r2SCAN with HSE06 band edges predicts that Te_Ge in SrGeTeO6 (P312) (remark: further charges may be stable) has a trap level E_t − E_v (2+/+) of 3.19 eV, a trap depth E_c − E_t (2+/+) of 1.94 eV, a trap level E_t − E_v (+/0) of 3.22 eV and a trap depth E_c − E_t (+/0) of 1.91 eV. r2SCAN+rVV10 predicts that V_S× in Pd3P2S8 (palladium thiophosphate) (P-3m1) (Wyckoff position 2d (1/3, 2/3, 0.6), S-rich conditions) has a formation enthalpy of 1.06 eV. HSE06 hybrid DFT predicts that a (001)-oriented surface of MgCuP (Pnma) (top layer Mg, then P, from the bulk band edges) has an electron affinity of 3.02 eV. r2SCAN meta-GGA predicts that the (011) surface of Ge(SeO3)2 (P21/c) (ending in O over Se and O, from the bulk band edges) has an electron affinity of 3.21 eV. r2SCAN meta-GGA gives Sb migration by the interstitial mechanism in ZnTe (F-43m) (zinc-blende, charge +1) a 3D migration energy barrier E_m of 0.66 eV. r2SCAN meta-GGA predicts that a (10-10)-oriented surface of NiAs-type barium monoxide (P6_3/mmc) (top layer Ba, then 2 O) has a specific surface energy of 0.70 J/m^2. HSE06 hybrid DFT gives N_S in GaPSeS3 (P1) (Wyckoff site 1a, x = 0.36, y = 0.86, z = 0.26) (remark: further charges may be stable) a trap level E_t − E_v (0/−) of 0.72 eV and a trap depth E_c − E_t (0/−) of 2.42 eV. r2SCAN+rVV10 with HSE06 band edges predicts that Se on As's site in SiAs4Se8 (F-43m) has a 0–0 transition energy for hole capture starting from charge state 0 of 0.61 eV, an E_rel (h⁺ capture at q = 0) of 0.40 eV, an avg. phonon energy (h⁺ capture at q = 0) of 14 meV, a lower limit of the Huang-Rhys parameter for hole capture at q = 0 of 28.7 and a classical barrier for nonradiative hole capture in charge state 0 of 0.03 eV. r2SCAN with HSE06 band edges predicts that Ag_Si in elemental silicon-I has a ZPL (e⁻ capture at q = +1) of 0.68 eV, a Franck–Condon relaxation energy on electron trapping by the +1 charge state of 0.12 eV, a mean phonon energy E_ph for capture of an electron by the +1 charge state of 36 meV, a lower-bound estimate of the Huang–Rhys parameter S for electron trapping in charge state +1 of 3.4, a classical barrier for electron capture by multiphonon emission at a center of charge +1 of 0.65 eV and a luminescence band maximum for radiative capture of an electron by the defect with charge +1 of 0.56 eV. r2SCAN meta-GGA predicts that V_Si× in chalcopyrite cadmium silicon diarsenide (I-42d) (μ_Si at the Si-rich limit) has a total moment difference (final − initial) of 0.0 Bohr magnetons. r2SCAN meta-GGA gives the Cu_i–N_O complex in quartz (silicon dioxide) (P3_221) a trap level E_t − E_v (2+/+) of -0.11 eV and a trap level E_t − E_v (+/0) of 2.17 eV. r2SCAN with HSE06 band edges predicts that N_Si in BaSi7N10 (Pc) (lattice site 2a (0.42 0.03 0.34), growth environment most favourable for its incorporation) (remark: further charges may be stable) has an E_form (E_F at midgap) of 7.14 eV. r2SCAN meta-GGA gives fluorite-type neptunium dihydride a theoretical electronic band gap E_g with SOC included of 0.00 eV. r2SCAN with HSE06 band edges gives Zr_Si in HfSiO4 (hafnium orthosilicate) (I4_1/amd) a number of singly occupied orbitals in the +3 charge state of 1, a number of singly occupied orbitals in the +2 charge state of 0.00, a number of singly occupied orbitals in the 0 charge state of 0.00, a number of singly occupied orbitals in the -2 charge state of 0.00, a number of singly occupied orbitals in the -3 charge state of 1 and a number of singly occupied orbitals in the -4 charge state of 0.00. r2SCAN with HSE06 band edges predicts that Sr_Sc in brownmillerite Sr2ScGaO5 (Δμ at the growth limit of lowest defect ΔH_f) (remark: further charges may be stable) has an E_form (E_F at midgap) of 1.59 eV. r2SCAN meta-GGA predicts that a (101)-oriented surface of CaAu2Ge2 (I4/mmm) (top layer half a plane of Ca, then Au) has a work function Φ of 3.53 eV.